DFT results

We ran BLYP on a neutral Ga vacancy (next to 1 N) in monoclinic Ga₅N₂PAs₂ (space group Cm, monoclinic) (30-site supercell, all Δμ = 0 relative to the elemental phases) (remark: doubtful: it includes the strain energy of another functional's geometry) and found that its formation enthalpy is 0.80 eV.
We ran DFT-PBEsol on tetragonal Ru₃TaSi₂ (space group P4/mmm, tetragonal) and found that its atomic volume is 13.3 Å^3/atom.
When the (110) surface of SrWO4 (space group Cmc21) (3.7 Å film) is calculated with BEEF-vdW, the conduction band minimum below the vacuum level is 2.13 eV.
We ran LAK on tetragonal ordered Ba₀.₅Sr₀.₅Ca₂PSb (space group I4mm, tetragonal) and found that its atomic volume is 37.6 Å^3/atom.
We ran DFT-HSE06 on the (100) surface of La2Rh2Au (space group P4/mbm) (3.7 Å film) (remark: doubtful: it includes the strain energy of another functional's geometry) and found that its surface energy is 1.01 J/m².
When hexagonal AlCu₃Ti₂ (space group P6₃/mmc, hexagonal) is calculated with DFT-PBEsol (remark: without LO-TO splitting), the ω_max(Γ) is 402 cm-1.
We ran MACE-MPA-0 (machine-learned potential) on tetragonal Co₂SrSb₂ (space group I4/mmm, tetragonal) (remark: doubtful: it relaxed to a cell whose proportions differ from the given one's by over 8%) and found that its ΔHf is -0.35 eV/atom.
When neutral interstitial B in triclinic Cu₂PdPt₈ (space group P-1, triclinic) (33 atoms/cell) is calculated with vdW-DF3-opt1, the D(E) averaged from about 0.4 eV below to about 0.4 eV above EF is 1.073 states/eV per atom.